Pb5SeTe4 (No. 139), (110) slab, 12.8 Å thick
functional: r2SCAN+rVV10
remark: doubtful: it includes the strain energy of another functional's geometry
surface energy: 0.26 J/m2

HfTi3 (No. 194), (0001) slab, 7.0 Å thick
functional: DFT (PBEsol)
density of states within about 0.2 eV of the Fermi level: 1.903 states/eV per atom

aluminium monoselenide (No. 12), 2D sheet, 4 ML
functional: HSE06@PBE
electron affinity: 3.28 eV

Zn5C2Te (No. 157), neutral carbon monovacancy (VC), biaxial ε∥ = -2%, (0001) plane in the ordered lattice's basis, cell size 24 atoms, μi at pure-element values
functional: WC
formation energy: 0.46 eV